Calculated properties

AlGa3P4 (space group P-43m), Cu at the Al position, atomically ordered alloy / DD-RSH-CAM (remark: this charge state isn't settled) / distance from the Cu atom to its nearest neighbour, P (charge 0): 2.32 Å / displacement of the Cu atom from the lattice site (charge 0): 0.13 Å / distance from the Cu atom to its nearest neighbour, P (charge -1): 2.36 Å / displacement of the Cu atom from the lattice site (charge -1): 0.01 Å / distance from the Cu atom to its nearest neighbour, P (charge -2): 2.31 Å / displacement of the Cu atom from the lattice site (charge -2): 0.01 Å